| compound | space group | system | theory | result | experimental value |
|---|---|---|---|---|---|
| ordered W0.5Mo0.5N | Pmm2 | -3% biaxial strain in the (100) plane, other dimensions held | MACE-MPA-0 (machine-learned potential) | energy relative to the unstrained structure 65.29 meV atom⁻¹; mean in-plane stress σ∥ (positive = tensile) -38.98 GPa | - |
| lanthanum hexaboride | Pm-3m | - | SevenNet-l3i5 (machine-learned potential) | bulk modulus K 177 GPa | bulk modulus = 173 GPa (CaB6 type) |
| LaPtBi | F-43m | on the lattice of LuPtBi | PBE | lowest zone-centre optic mode frequency (negative when imaginary) 121.0 cm^-1 | - |
| B5P3As2 | R3m | +3% biaxial strain in the (0001) plane, other dimensions held | LDA | effective mass of electrons 0.34 m_0 | - |